Calculated properties

orthorhombic InGaN₂(010) [wurtzite (10-10)]/orthorhombic AlGaN₂(100) [wurtzite (11-20)] stack by r²SCAN+rVV10 -> work of separation 2.03 J/m², shortest distance across the interface 1.56 Å, interfacial dipole energy 0.268 eV
InₓGa₁₋ₓAs (x = 0.4375)–InₓAl₁₋ₓAs (x = 0.3125) heterointerface, strained to In₀.₃₇₅Ga₀.₆₂₅As (001) by HSE06 + SOC -> conduction band offset (second layer relative to the first layer) 0.768 eV, valence band offset (first layer relative to the second layer) 0.360 eV, calculated bandgap of the first layer 0.723 eV, calculated bandgap of the second layer 1.85 eV
SrCuAlSi₂S₇(0001) (#144) by r2SCAN (remark: may be polar) -> surface formation energy 0.58 J/m²
P63/mmc MoS2(0001) on P63/mmc InSe(0001) by r²SCAN+rVV10 with HSE06 band edges -> valence band offset (film relative to the substrate) 0.172 eV, conduction band offset (film relative to the substrate) 0.497 eV
Hg₄Al₆Te₁₃ (#217) by r²SCAN+rVV10 -> magnetization M 0.00 μB/atom
cubic TlBr(110) contacted by orthorhombic Ru₅Si₃(110) by r²SCAN+rVV10 with HSE06 band edges (remark: this method failed a lab check: a barrier's change between two metals on one substrate) -> n-SBH -0.00973 eV, p-SBH 1.86 eV
stack with a mixed oxide of tantalum (75%) and beryllium (25%) between amorphous SiO₂ and amorphous HfO₂ by r2SCAN (remark: a learned potential made the glass) -> thickness increase 2.75 Å, per-cation energy referenced to the corresponding crystalline oxide 0.274 eV
monoclinic MgV₂O₆(001)/orthorhombic InVO₄(001) stack by r²SCAN+rVV10 -> work of separation 0.990 J/m², shortest distance across the interface 1.73 Å, interfacial dipole energy -0.420 eV
cubic MgS(100)/chalcopyrite CuBS₂(101) stack by r²SCAN+rVV10 -> work of separation 0.628 J/m², shortest distance across the interface 2.27 Å, interfacial dipole energy -1.06 eV
cubic LiBr(110)/orthorhombic BaSiN₂(010) interface, fit 2 by r²SCAN+rVV10 with HSE06 band edges -> valence band offset (film relative to the substrate) -2.33 eV, conduction band offset (film relative to the substrate) -0.336 eV
zinc-blende AlSb(110)/zinc-blende ZnTe(110) interface by r²SCAN+rVV10 with HSE06 band edges -> valence band offset (film relative to the substrate) 0.470 eV, conduction band offset (film relative to the substrate) -0.00960 eV
Mn4Fe10AlB4 (P-4m2) by r2SCAN -> bulk modulus B0 183 GPa
cubic GaSb(110)/cubic Mg₂Sn(111) stack by r²SCAN+rVV10 -> work of separation 0.550 J/m², shortest distance across the interface 2.74 Å, interfacial dipole energy 1.18 eV
Fm-3m LiF(100) on R-3m Ca2AsI(10-14) by r²SCAN+rVV10 with HSE06 band edges -> valence band offset (film relative to the substrate) -5.92 eV, conduction band offset (film relative to the substrate) 3.83 eV
β-PbF₂(111)/trigonal SnS₂(0001) stack by r²SCAN+rVV10 -> work of separation 0.257 J/m², shortest distance across the interface 3.16 Å, interfacial dipole energy 0.256 eV
cubic CaS(100)/zinc-blende AlSb(100) stack by r²SCAN+rVV10 -> work of separation 0.559 J/m², shortest distance across the interface 2.37 Å, interfacial dipole energy -1.73 eV